First-principles data

Crystal	Space group	Method	Unscreened plasma frequency [eV]	rms electron group velocity at E_F [×10⁵ m/s]	Resistivity–mean free path product (ρλ) [×10⁻¹⁶ Ω m²]	Lowest plasma frequency ω_p [eV]	Maximum Drude plasma frequency [eV]	Best-axis ρλ [×10⁻¹⁶ Ω m²]
Ge5Se6	C2/m, #12	r2SCAN	2.89	4.36	28.4	2.74	3.06	25.5